Calculated properties

SiO2 film on Si3N4, Si atom (bonded to 1 O at 1.71 Å, 3 N at 1.75 to 1.81 Å and 1 Se at 2.44 Å; bonded to the added Se; 2.0 Å into the amorphous Si3N4 from the interface) at an N dangling bond (backed by two Si) with Se in place of the N (charge -2; 3.7 Å into the amorphous Si3N4 from the interface) in a stack by r2SCAN ΔSCF on HSE06 geometries (remark: atoms' shifts narrowly missed their lab check; one small model of the interface; atoms move off their sites; the frozen core made Si's shifts 12% too large in test molecules) => core-level Si 2p binding-energy shift (relative to the mean line inside the amorphous Si3N4 without the defect) -1.52 eV